| compound | symmetry | system | theory | remark | result | experimental value |
|---|---|---|---|---|---|---|
| BiOSeTl | P4/mmm | - | SevenNet-l3i5 (machine-learned potential) | - | bulk modulus 71 GPa | - |
| HZO | P4/mmm | external pressure of 8 GPa | PET-MAD-S 1.6 (machine-learned potential) | - | volume 10.5 Å³ per atom | - |
| O4TiV | I-4m2 | +1.5% (001) biaxial strain | DFT-LDA | - | volume 10.7 Å³ per atom | - |
| Na2Mn2F7 | Imm2 | - | r2SCAN meta-GGA | - | net magnetic moment 0.82 μB per atom | - |
| PtS4Ta | C2/m | external pressure of 4 GPa | DFT-LDA | - | volume 17.1 Å³ per atom | - |
| MgGeO3 | I4/mcm | - | LAK | doubtful | hole mass (harmonic mean over directions) 2.012 m_e | - |
| caesium bismuthide | P63/mmc | - | GGA-PBE | doubtful | density of states within about 0.2 eV of the Fermi level 0.320 states/eV per atom | - |
| cubic zinc sulphide | - | external pressure of 4 GPa | GW (G0W0 from PBE) | - | calculated band gap 3.35 eV | ZnS (cubic, F-43m) at ambient pressure: band gap = 3.8 eV (single crystal) |